Calculated properties

Formula & Case & Method & Remark & Result \\
\hline
β-Si3N4(0001) surface with 6.0 NH2/nm² and 6.0 NH/nm² & reaction N-GaEt2* + N2H4 → N-GaEt(NHNH2)* + C2H6 (co-reactant's ligand exchange; following N-H* + GaEt3 → N-GaEt2* + C2H6; the grafted Ga is bonded to one N and one NH2 of the surface), 1.50 nm² cell & r2SCAN+rVV10 & - & zero-point energy correction to the activation barrier from the adsorbed state -0.16 eV; zero-point energy correction to the transition-state energy relative to the separated reactants -0.13 eV; change in zero-point energy upon adsorption, before any reaction 0.03 eV; ZPE correction to the reaction energy from separated reactants to separated products 0.01 eV \\
clean InP(001)-2×4 with mixed dimers & reaction CCl4(g) → CCl3* + Cl* (dissociative adsorption; CCl3 goes to the P atom and Cl to the In atom) at the two atoms of one dimer (bare In and bare P), 2.77 nm² cell & r2SCAN+rVV10 & - & zero-point energy correction to the activation energy from the adsorbed state -0.03 eV; zero-point energy correction to the transition-state energy relative to the separated reactants -0.02 eV; ZPE(adsorbed state before reaction) − ZPE(separated reactants) 0.01 eV; zero-point energy correction to the reaction energy from the separated reactants to the product 0.01 eV \\
hydroxylated monoclinic HfO2(-111), with 2.3 terminal OH and 2.3 bridging OH per nm² & reaction O-H* + AsCl3 → O-AsCl2* + HCl (first ligand exchange), 1.31 nm² cell & r2SCAN+rVV10 & the reference surface relaxed to a lower form; the surface rearranged as it relaxed & zero-point energy correction to the activation barrier from the adsorbed state -0.13 eV; zero-point energy correction to the transition-state energy relative to the separated reactants -0.12 eV; ZPE correction to the reaction energy from separated reactants to separated products -0.12 eV \\
GaAs(110), with one OH on each top Ga and one H on each top As & reaction O-H* + WF6 → O-WF5* + HF (first ligand exchange), 1.35 nm² cell & r2SCAN+rVV10 & - & zero-point energy correction to the activation energy from the adsorbed state -0.11 eV; zero-point energy correction to the transition-state energy relative to the separated reactants -0.03 eV; ZPE(adsorbed state before reaction) − ZPE(separated reactants) 0.08 eV; ZPE correction to the reaction energy, separated reactants → separated products -0.05 eV \\
bare Ir(111) & reaction RuO4 → RuO3* + O* (dissociative adsorption), 1.02 nm² cell & r2SCAN+rVV10 & - & zero-point energy correction to the activation energy from the adsorbed state -0.02 eV; zero-point energy correction to the transition-state energy relative to the separated reactants -0.01 eV; ZPE(adsorbed state before reaction) − ZPE(separated reactants) 0.01 eV; zero-point energy correction to the reaction energy from the separated reactants to the product -0.01 eV \\